| Formula | Space group | Functional | Density [g/cm³] | Energy above competing phases [meV/atom] | Cohesive energy [eV/atom] |
|---|---|---|---|---|---|
| SrSnF6 | R-3 | r²SCAN | 3.35 | 16 | 4.61 |